DFT results

TaNb2Au6In3 [Cmmm] by PET-OMAD-S (machine-learned potential) (remark: without LO-TO splitting) → highest Γ-point phonon frequency 187 cm-1
TiOsCoGa [F-43m] by SevenNet-0 (machine-learned potential) → polycrystalline longitudinal sound velocity 4.853 km s⁻¹, polycrystalline transverse sound velocity 1.966 km s⁻¹, θ_D from elastic constants 276.9 K